DFT results

According to r²SCAN + SOC, SnP4 in P21/c (remark: The undoped crystal's own electrons and holes change the coefficient by 10 μV/K or more up to 10²⁰ per cm³ at 300 K, up to 10²⁰ at 600 K and up to 10²¹ at 900 K, and the second set's often at heavier doping and lower temperature too. Those values, of which some even have their sign reversed, hang on the overlap, and on giving electrons and holes the same relaxation time. r2SCAN can close a real gap. HSE06 gives these bands no gap) has a Seebeck coefficient S of the undoped material at 300 K of -27 μV/K, a Seebeck coefficient S of the undoped material at 600 K of -20 μV/K and a Seebeck coefficient S of the undoped material at 900 K of -7 μV/K.
According to HSE06 + SOC, AgAlGeTe4 in I-4 has a Seebeck coefficient S of the undoped material at 600 K of -45 μV/K and a Seebeck coefficient S of the undoped material at 900 K of -52 μV/K.
According to DFT (r2SCAN), CuMgO2 in I41/amd (600 K) has a cutoff frequency for 50% of the phonon heat transport of 79 cm-1 and a cutoff frequency for 90% of the phonon heat transport of 359 cm-1.
According to HSE06 + SOC, LaPt2B in P6222 has a carrier concentration n = p in the undoped material at 300 K of 1.2e+21 cm^-3, a carrier concentration n = p in the undoped material at 600 K of 1.3e+21 cm^-3 and a carrier concentration n = p in the undoped material at 900 K of 1.4e+21 cm^-3.